D019 WIr3 (P63/mmc) by BLYP (remark: doubtful: it includes the strain energy of another functional's geometry) -> ΔH_f -0.26 eV atom⁻¹
CuAsF5 (C2/c), sheet, 1 layer by DFT-LDA (remark: not the ground state; doubtful: the k-points may have missed a band edge, or a crossing of bands) -> ionization potential (IP) 8.19 eV
TiCuAl (Amm2, No. 38), Cu-site Ag (AgCu) (site 2 of 3), 1 in 12 by HSE -> average DOS within approximately ±0.4 eV of the Fermi level 0.360 states/eV per atom, DOS spin polarization near E_F -1.18 %, total spin moment per cell 17.27 Bohr magnetons, largest local spin magnetic moment μ_spin 1.293 Bohr magnetons
ordered Si0.75Ge0.25S2 (I-42m, No. 121) by HSE06+D3(BJ) -> hole conductivity effective mass (directional harmonic mean) 0.896 m_e
VIr8Ni2 (C2/m) by GGA-PBEsol -> average DOS within approximately ±0.4 eV of the Fermi level 0.985 states/eV per atom, modulus of rigidity (Hill average) 185.2 GPa, Young's modulus E in the Hill approximation 470.4 GPa, Poisson's ratio (Voigt–Reuss–Hill average) 0.270, aggregate compressional wave velocity V_P 5.514 km/s, transverse sound velocity v_t of the polycrystalline aggregate 3.096 km/s
(1 0 1)-oriented Nb5Ga3 surface (I4/mcm, No. 140), 6.8 Å film by r²SCAN -> E_surf 2.26 J m⁻²
(1 1 0)-oriented Fe3Co3Ni surface (I4mm, No. 107), 3.5 Å film by r²SCAN -> WF 4.49 eV
ZrFeP (Pnma, No. 62) by mBEEF -> V/N 13.6 Å^3/atom
(1 0 0)-oriented CdSbP surface (C2, No. 5), 4.4 Å film by DFT-LDA -> electron affinity 3.73 eV
monoclinic Sn3Si5 (Pm), substitutional erbium impurity at the tin site (site 1 of 3), 1/12 substitution by HISS (remark: doubtful) -> total spin moment per cell 2.75 Bohr magnetons, largest local spin magnetic moment μ_spin 2.975 Bohr magnetons
Zr6Sn2O (P4/mnc, No. 128), neutral Sn-on-Zr antisite defect (SnZr) (14-fold site), 36-atom cell by HSE12 -> average DOS within approximately ±0.4 eV of the Fermi level 0.469 states/eV per atom
AgAlS2 (Pna2_1, No. 33), S-site Se (SeS) (site 2 of 2), 1 in 16 by GGA-PBEsol -> substitution energy 0.42 eV
(1 1 0)-oriented MgSO4 surface (I4_1/amd, No. 141), 11.6 Å film by HSE -> calculated E_gap 7.17 eV
CaPd2In7 (I4/mmm, No. 139), neutral vacant In site (VIn) (10-fold site), 30-atom cell, from the pure elements by r²SCAN -> defect formation enthalpy ΔH_f 1.98 eV
FeAs4 (C2/m), (001) surface, 9.3 Å film by HSE12s -> WF 5.15 eV
(11-20)-oriented AuCuGa2O4 surface (P-6m2, No. 187), 4.5 Å film by HSE -> electron affinity 3.70 eV
(1 1 1)-oriented Sr2Rh surface (Fm-3m, No. 225), 8.3 Å film by GGA-PBEsol -> WF 2.40 eV
In3TeF7 (Cm) by SevenNet-0+D3(BJ) (machine-learned potential) -> V/N 23.2 Å^3/atom
(11-20)-oriented Y3AsS2 surface (P-3m1, No. 164), 9.8 Å film by TASK -> WF 2.14 eV
(0001)-oriented Mg3Ag2Ga4Al2 surface (P-3m1, No. 164), 12.2 Å film by HSE (remark: doubtful: it includes the strain energy of another functional's geometry) -> E_surf 0.71 J m⁻²
(1 0 0)-oriented Be2Zn3SSe4 surface (I-4m2, No. 119), 3.8 Å film by r2SCAN+rVV10 -> E_surf 0.46 J m⁻²
211 MAX phase Nb2AlC by WC -> average DOS within approximately ±0.4 eV of the Fermi level 0.364 states/eV per atom
MnNi3 (I4/mmm, No. 139), neutral Mn-on-Ni antisite defect (MnNi) (site 2 of 2), 32-atom cell by GGA-PBEsol (remark: not the ground state; doubtful) -> average DOS within approximately ±0.4 eV of the Fermi level 1.469 states/eV per atom, DOS spin polarization near E_F 19.76 %, total spin moment per cell 23.18 Bohr magnetons, largest local spin magnetic moment μ_spin 2.744 Bohr magnetons
GeSi7C7Sn (P3m1, No. 156), Si-site Al (AlSi) (site 4 of 7), 1 in 21 by HSE -> average DOS within approximately ±0.4 eV of the Fermi level 0.054 states/eV per atom
Fe3Co5Ni2 (Cm, No. 8), Fe-site Mn (MnFe) (site 1 of 3), 1 in 9 by PBEsol+DMFT -> maximum PM-phase persistent d-shell moment 1.442 Bohr magnetons, maximum short-time (τ = 0) d-shell moment 2.511 Bohr magnetons
NpOS (P4/nmm, No. 129), neutral vacant Np site (VNp), 24-atom cell by BEEF-vdW (remark: doubtful) -> average DOS within approximately ±0.4 eV of the Fermi level 1.296 states/eV per atom, DOS spin polarization near E_F 92.51 %
YIrGa (Pnma, No. 62) by SCAN+rVV10 -> average DOS within approximately ±0.4 eV of the Fermi level 0.576 states/eV per atom
(1 0 0)-oriented La2ScGe2 surface (P4/mbm, No. 127), 14.9 Å film by HSE -> calculated E_gap 0.00 eV
Al2Si2P3Br3 (P31m, No. 157), nanosheet, 2 layers by r2SCAN+D3(BJ) -> mean nearest-neighbor separation 2.233 angstrom, thickness between the outermost atoms 11.24 angstrom, mean spacing of neighbouring layers 7.342 angstrom
InGaTe3 (P2_1/c, No. 14) by HSEsol+SOC -> calculated E_gap 1.10 eV
Hf2Ru6C (Fm-3m, No. 225) by r²SCAN -> ΔH_f -0.38 eV atom⁻¹
Lu2Te3 (Fddd), (001) surface, 6.3 Å film by MACE-MPA-0 (machine-learned potential) -> E_surf 0.37 J m⁻²